crystal, space group, case, method, remark, result
Mo3Sb6As, I4/mmm, -, r²SCAN+rVV10, -, ΔH_f -0.02 eV per atom
KBa6SrBi3Te3, R3, (3-1-21) surface, r²SCAN+rVV10, -, surface energy γ 0.56 J/m^2
V12O13, P-1, -, HSE06, -, ΔH_f -2.52 eV per atom
FeBeAl, C2, -, r2SCAN, -, ΔH_f -0.08 eV per atom
Sr2FeScO5, Ima2, -, r²SCAN+U, -, net magnetic moment μ 0.00 μ_B/atom
LiAl7O2N6, P2/m, -, HSE06, -, calculated energy gap 5.34 eV
ScAsTe, P213, -, r2SCAN, -, mass per unit volume 5.15 g/cm³; energy relative to competing phases 192 meV atom⁻¹; E_coh 4.01 eV per atom
LiNi2Ge2, P-3m1, (11-20) surface plane, r2SCAN, "on (11−20), O next to Li, H to Ni", H2O dissociation barrier relative to the adsorbed molecule at the r2SCAN level 0.48 eV; r2SCAN transition-state energy for H2O dissociation -0.27 eV
Nb2PSe2, R3m, -, r2SCAN, -, mass per unit volume 6.19 g/cm³; energy relative to competing phases 22 meV atom⁻¹; E_coh 5.29 eV per atom; electronic DOS g(E_F) 0.68 per eV per atom
Cs3Li2CuTe3, Cmme, -, HSE06+D3, -, calculated minimum direct band gap 2.32 eV; calculated energy gap including spin-orbit interaction 1.98 eV; mass per unit volume 5.12 g/cm³; energy relative to competing phases 21 meV atom⁻¹
MnAuS2, P63/mmc, "double counting: fixed, kelvin: 600", r²SCAN+DMFT at 600 K with a fixed double counting, -, magnetic-ion PDOS normalized to the total DOS at the poorer DMFT gap edge (0 when the gap is absent or determined by a wide band) 0.00 %
Ba2Ge2BN, Imm2, -, r2SCAN, -, net magnetic moment μ 0.00 μ_B/atom
Zr6Al4N3, C2/m, -, r2SCAN, -, ΔH_f -1.14 eV per atom
Be2AlSbTe2, Cc, -, HSE06, -, calculated minimum direct band gap 2.35 eV; calculated energy gap including spin-orbit interaction 1.92 eV
CdGa2Al2SiSb6, I-42d, -, r²SCAN+rVV10, -, cell volume per atom 29.1 Å^3/atom
VFePt2, P4/mmm, (001) surface plane, r2SCAN, -, surface energy γ 2.22 J/m^2
Zr4MoGe3, I4/mcm, -, LDA, -, average vacancy-set energy 2.16 eV
Zn3Se2S, Imm2, -, r²SCAN+rVV10, -, mass per unit volume 5.01 g/cm³; energy relative to competing phases 6 meV atom⁻¹; E_coh 3.13 eV per atom
1T-Sc2CCl2, -, -, G0W0@r²SCAN, -, calculated spin-orbit-corrected G0W0 minimum direct gap 2.28 eV; calculated G0W0+SOC direct–fundamental gap difference 0.27 eV
K2Pt8P, Amm2, (010) surface plane, PBEsol, -, surface energy γ 1.19 J/m^2
cubic Rb3Sb, -, -, DD-RSH-CAM with spin-orbit coupling, -, calculated difference between the lowest direct and fundamental band gaps (E_dir − E_g) in DD-RSH-CAM 0.17 eV
K2BaP4, Cmcm, no spin, r2SCAN, -, cell volume per atom 28.4 Å^3/atom
Ge3SiO8, Cmmm, interstitial Cu, "the study of a defect (r²SCAN, against HSE06's band edges)", -, "ΔE_f of the defect at midgap under optimal growth conditions for its formation 4.37 eV; formation energy of interstitial Cu at mid-gap, referenced to elemental Cu 4.37 eV"
La3MnGaSe7, P63, -, r²SCAN+rVV10, -, ΔH_f -1.81 eV per atom